DFT results

[r²SCAN] hexagonal niobium disilicide (space group P6222), indium impurity atoms dissolved, element-rich limits at μi = μi(pure element) or where a vacancy formation energy reaches zero, other compounds neglected (remark: this method missed its lab check): equilibrium activation energy for diffusion by the Si vacancy mechanism, relative to its most stable site (Nb-rich limit) = 2.31 eV, Si-rich equilibrium activation enthalpy of diffusion via V_Si, with its most stable site as the zero of energy = 3.11 eV